| Crystal | Space group | System | Theory | Remark | Result |
|---|---|---|---|---|---|
| PdAuSn2 | - | (10-10)-oriented film, around 15 angstroms thick, outermost tin swapped out for bismuth | DFT (LDA) | doubtful | electronic density of states near the Fermi level (within about 0.2 eV) 0.512 states/eV per atom |
| Fe2Ni3 (100) | C2/m, No. 12 | slab thickness = 3.6 Å | DFT-PBEsol | - | electronic density of states near the Fermi level (within about 0.2 eV) 1.200 states/eV per atom; spin polarization around the Fermi energy -71.43 %; largest on-site spin moment 2.842 Bohr magnetons |